Computed values

With vdW-DF2, we obtain for the (11-20) surface of CsSrSbBr6 [P312] (3.8 Å film) (remark: doubtful: it includes the strain energy of another functional's geometry) a surface energy of 0.20 J/m2.
With DFT (r2SCAN), we obtain for the (100) surface of YSc2N3 [Pmmn] (4.9 Å film) a surface energy of 3.06 J/m2.
With PBEsol+D3(BJ), we obtain for the (11-20) surface of hcp Au [P63/mmc] (8.6 Å film) (remark: doubtful: it includes the strain energy of another functional's geometry) a surface energy of 1.85 J/m2. Experiment gives Au (fcc, Fm-3m) a mean surface energy of 1.4 J/m² (solid surface tension).
Calculations on tetragonal SrYGa<sub>4</sub>(100) [I-4m2] (8.4 Å slab) with mBEEF (remark: doubtful: it includes the strain energy of another functional's geometry) yield a surface energy of 0.99 J/m2.
Calculations on the (100) surface of CeRuSi3 [I4mm] (6.2 Å film) with PET-OMat-S (machine-learned potential) yield a surface energy of 1.33 J/m2.
Calculations on tetragonal HfTi<sub>3</sub>C<sub>2</sub>N<sub>2</sub>(110) [P4mm] (4.4 Å slab) with HISS (remark: doubtful: it includes the strain energy of another functional's geometry) yield a surface energy of 1.72 J/m2.
With DFT (LDA), we obtain for trigonal BaCaAu<sub>2</sub>As<sub>2</sub>(11-20) [P-3m1] (11.1 Å slab) (remark: doubtful: it includes the strain energy of another functional's geometry) a surface energy of 0.90 J/m2.
Calculations on MnP-type NiGe(110) (7.2 Å slab) with DFT (r2SCAN) (remark: doubtful: it includes the strain energy of another functional's geometry) yield a surface energy of 1.70 J/m2.
With PET-OMat-S (machine-learned potential), we obtain for monoclinic Sc<sub>2</sub>Zr<sub>3</sub>Ni<sub>2</sub>(001) [C2/m] (15.0 Å slab) a surface energy of 1.54 J/m2.
Calculations on rhombohedral MgHg<sub>3</sub>Te<sub>4</sub>(11-20) [R3m] (11.5 Å slab) with PBEsol+D3(BJ) (remark: doubtful: it includes the strain energy of another functional's geometry) yield a surface energy of 0.51 J/m2.
With PET-OMat-S (machine-learned potential), we obtain for the (110) surface of TaNi4Al5 [P4/mmm] (6.0 Å film) a surface energy of 1.69 J/m2.
With DFT-PBEsol, we obtain for monoclinic CsSbF<sub>4</sub>(100) [C2] (7.5 Å slab) a surface energy of 0.10 J/m2.
Calculations on trigonal Mn<sub>2</sub>Ga<sub>2</sub>Si(0001) [P-3m1] (10.0 Å slab) with DFT (r2SCAN) yield a surface energy of 1.54 J/m2.
With PET-MAD-S 1.6 (machine-learned potential), we obtain for orthorhombic InAlAsSb(100) [Pmn2<sub>1</sub>] (6.5 Å slab) a surface energy of 0.58 J/m2.
Calculations on monoclinic VNbO<sub>4</sub>(001) [P2/c] (7.5 Å slab) with hybrid DFT (HSE06) yield a surface energy of 1.37 J/m2.
Calculations on hexagonal Zr<sub>3</sub>O(11-20) [P6<sub>3</sub>22] (14.0 Å slab) with DFT (r2SCAN) yield a surface energy of 2.30 J/m2.